DFT results

MoO2(acac)2 adsorbed on Mo(111), acac: acetylacetonate by rev-vdW-DF2 (remark: this method missed its lab check on binding energies; some starts fell apart, so it may be short-lived) → harmonic Gibbs free energy of adsorption at 10 Pa and 200 °C -5.22 eV, harmonic Gibbs free energy of adsorption at 10 Pa and 300 °C -4.84 eV, harmonic Gibbs free energy of adsorption at 10 Pa and 400 °C -4.47 eV
beta-Si3N4 (P63/m), interstitial Ta, charge 0, spin 1/2, about S6 symmetry, nucleus: Ta with 6 N at 2.44 Å and 6 Si at 2.76 Å, part of the defect and with the most spin by HSE06 (remark: transition-metal guests' couplings missed their lab check; the orbital term is left out, and may be large; the isotropic part lacks core polarization; in a test radical the isotropic part was over 25% off the all-electron value) → ¹⁸¹Ta anisotropic hyperfine parameter b (A∥ = a + 2b) -2.23 MHz
bare α-Al2O3(0001), surface O atom (bonded to 5 Al; 2.1 Å below the adsorbate-free surface's top heavy atom) beside reacted SiH2Cl2 (split into SiH2 (on O) and 2 × Cl (on Al)), coverage 0.73 per nm² by HSE06 ΔSCF on r2SCAN+rVV10 geometries (remark: its lab check passed, but had no case like this; other products may be lower) → O 1s binding energy (referenced to the vacuum level of the adsorbate-free surface, calibrated to one measured line) 535.72 eV, O 1s core-level shift with respect to the substrate line 0.49 eV
CH4 adsorbed on W(110) by RPBE//rev-vdW-DF2 (remark: the same calculation in rev-vdW-DF2 missed its lab check) → adsorption energy E_ads (negative = bound) 0.07 eV
Si2H6* + Br* → SiH3SiH2* + HBr* on the Si-terminated (10-11) surface of hexagonal MoSi2 by harmonic transition-state theory on rev-vdW-DF2 (remark: this method missed its lab check on barriers; a bond is so stretched that an adsorbate may be little more than its pieces) → base-10 logarithm of the per-site reverse rate constant in s⁻¹ at 300 °C and unit coverages 3.4
clean (111) surface of rhodium, etch step Cl2(g) → 2 Cl (each on 3 Rh) (Cl2 breaking its Cl-Cl bond), surface area of 0.99 nm² per cell by r2SCAN+rVV10 (remark: not checked against measurements; r2SCAN+rVV10's magnetism here may be an artefact) → product energy with respect to the separated reactants -4.82 eV
Ti(OiPr)4 adsorbed on bare AlN(10-10), molecular adsorption, coverage 0.59 nm⁻² by rev-vdW-DF2//r2SCAN+rVV10 (remark: not checked against measurements) → adsorption energy (negative if bound) -4.96 eV
CH3N(C)CH2C* → CH3N(C)CHC* + H* on Ni(111) by optB88-vdW//rev-vdW-DF2 (remark: not checked against measurements) → ΔEr (each adsorbed species calculated separately) 0.01 eV
adsorbed CO on a fluorinated monoclinic ZrO2 (-111) surface carrying 18.0 F atoms per nm², molecular adsorption, coverage 0.75 nm⁻² by r2SCAN+rVV10 (remark: the surface is metastable, as it has a lower form) → adsorption-induced deformation energy of the surface 0.17 eV, E_def(adsorbate) 0.00 eV, interaction energy between the distorted adsorbate and distorted surface -0.56 eV, nonlocal vdW term of the adsorption energy -0.15 eV, change in vibrational zero-point energy (ZPE) due to adsorption 0.06 eV, harmonic wavenumber of the highest-frequency adsorbate mode 2250 1/cm
reaction Ti(N(CH3)2)2Cl2* + H* → Ti(N(CH3)2)Cl2* + HN(CH3)2* on N/Ti-terminated TiN(100) by optB88-vdW//rev-vdW-DF2 (remark: the same calculation in rev-vdW-DF2 missed its lab check; the saddle is only one stage's, and another may be higher; DFT didn't follow the whole path) → barrier height from the separately adsorbed reactants 1.48 eV
melt-quenched amorphous InGaZnO4 (quench rate 3 K/ps), O atom (bonded to 1 In and 3 Zn; 3.43 Å from the defect) at interstitial H (charge -1; as a hydroxyl; nearest metals Zn at 2.3 Å, Zn at 2.6 Å, Zn at 2.6 Å, In at 2.7 Å and Zn at 2.9 Å) by LAK on r2SCAN geometries (remark: such values missed their lab check; a learned potential made the glass; metals trap two of the electrons, and in HSE06 such forms are almost never as stable as charge +1; includes a lasting rearrangement of the glass) → C_Q (e²qQ/h) of ¹⁷O 3.00 MHz
amorphous SiO2 with 4.1 OH per nm², etch step (*O)SiF3 + HF(g) → *OH + SiF4(g) (HF breaking the last Si-O back bond; once the site has reacted with 2 HF), at a site where one Si atom starts bonded to F at 1.56, F at 1.57, F at 1.57, O at 1.60 Å, 1.45 nm² cell by r2SCAN+rVV10 (remark: one patch of a glass that a learned potential made; one site of one small amorphous model; the surface is metastable, as it has a lower form) → zero-point correction to the activation barrier from the adsorbed state -0.09 eV, change in zero-point energy from the separated reactants to the transition state 0.00 eV, ZPE correction to the adsorption energy before reaction 0.09 eV, change in zero-point energy from the separated reactants to the separated products 0.08 eV
amorphous In2O3, In atom (bonded to 5 O; 3.18 Å from the defect) at an O vacancy (charge +2; the missing O was bonded to 4 In; nearest metals In at 2.0 Å, In at 2.4 Å, In at 2.5 Å, In at 2.7 Å and In at 3.2 Å) by r2SCAN (remark: not checked against measurements; a learned potential made the glass; includes a lasting rearrangement of the glass; without the cell's charged background, about 0.2 eV higher per unit of positive charge; with the core hole its sign may differ) → initial-state In 1s core-level binding energy shift relative to the In average in the defect-free film 0.04 eV, ΔEB(In 1s, initial state) with respect to the same site in the defect-free cell 0.03 eV
otherwise H-covered (11-20) surface of 4H-SiC, reaction Al(CH3)3(g) → Al(CH3)2* + CH3* (dissociative adsorption; Al(CH3)2 goes to the C atom and CH3 to the Si atom) at two bonded surface atoms (bare Si and bare C), A = 1.07 nm² per surface cell by r2SCAN+rVV10 → ZPE correction to the adsorption energy of the unreacted adsorbed state 0.01 eV, ΔE_ZPE of the product state, referenced to the separated reactants 0.07 eV
isolated neutral Mo–Ag diatomic system, lowest state found, E(AB) − E(A) − E(B) by scalar-relativistic LDA (remark: not checked against measurements) → E_int at R = 2.2 Å -1.255 eV, E_int at R = 2.4 Å -1.865 eV
loss of one I atom from adsorbed AlBr2I to the Al/Sc-terminated Al3Sc(111) surface, leaving AlBr2* and I* by optB88-vdW//rev-vdW-DF2 (remark: this method puts whole depositions too far uphill) → ΔEr (each adsorbed species calculated separately) -0.13 eV